{"formula": "monoclinic zirconium oxide", "sg": "P2₁/c, #14", "case": "Ni_Zr, charge +2, spin 1, about C1 symmetry, nucleus: O with 1 Ni at 1.92 Å and 2 Zr at 2.38 to 2.55 Å, with the most spin", "xc": "HSE06", "remark": "a lower, rearranged state exists", "¹⁷O HFC principal value A_ii (lowest in magnitude) [MHz]": 31.8, "¹⁷O principal hyperfine coupling constant (middle by magnitude) [MHz]": 34.4, "largest-magnitude principal value of the ¹⁷O hyperfine tensor [MHz]": -161, "A_iso^core(¹⁷O) [MHz]": 62.7}
{"formula": "alpha-quartz GeO2", "sg": "P3121", "case": "Al on Ge's site next to N on O's site, charge 0, spin 1, about C1 symmetry, nucleus: O with 2 Ge at 1.75 Å, 3.18 Å from the atom with the most spin", "xc": "HSE06", "¹⁷O HFC principal value A_ii (lowest in magnitude) [MHz]": -1.64, "¹⁷O principal hyperfine coupling constant (middle by magnitude) [MHz]": -1.68, "largest-magnitude principal value of the ¹⁷O hyperfine tensor [MHz]": -4.50, "A_iso^core(¹⁷O) [MHz]": 0.52}
{"formula": "corundum (aluminium oxide)", "case": "Si_Al-N_O pair, charge -1, spin 1/2, about C1 symmetry, nucleus: O with 1 Si at 1.76 Å and 3 Al at 1.88 to 2.07 Å, 1.76 Å from the atom with the most spin, mean of 2 alike", "xc": "HSE06", "remark": "this charge is never the stable one", "¹⁷O HFC principal value A_ii (lowest in magnitude) [MHz]": -93.5, "¹⁷O principal hyperfine coupling constant (middle by magnitude) [MHz]": -94.2, "largest-magnitude principal value of the ¹⁷O hyperfine tensor [MHz]": -117, "A_iso^core(¹⁷O) [MHz]": 4.37}
{"formula": "monoclinic HfO2", "sg": "P21/c", "case": "Ir on Hf's site, charge +2, spin 3/2, about C1 symmetry, nucleus: O with 1 Ir at 1.95 Å and 3 Hf at 2.28 to 2.57 Å, 1.95 Å from the atom with the most spin", "xc": "HSE06", "remark": "the ground state is unsure", "¹⁷O HFC principal value A_ii (lowest in magnitude) [MHz]": 6.32, "¹⁷O principal hyperfine coupling constant (middle by magnitude) [MHz]": -8.17, "largest-magnitude principal value of the ¹⁷O hyperfine tensor [MHz]": -18.5, "A_iso^core(¹⁷O) [MHz]": 9.85}